DFT results

Bi3Ga5O12 in Ia-3d was studied in DFT (r2SCAN), where its per-axis rms displacement of Bi atoms from equilibrium at 298 K equals 0.095 Å, its per-axis rms displacement of Ga atoms from equilibrium at 298 K equals 0.067 Å and its per-axis rms displacement of O atoms from equilibrium at 298 K equals 0.081 Å.
P-type conduction in LaIr4B4 in P42/n was studied in HSE06 + SOC, where its peak thermoelectric power factor per relaxation time at 300 K equals 0.34 ×10¹⁰ W/(m K² s), its peak thermoelectric power factor per relaxation time at 600 K equals 0.71 ×10¹⁰ W/(m K² s) and its peak thermoelectric power factor per relaxation time at 900 K equals 1.9 ×10¹⁰ W/(m K² s).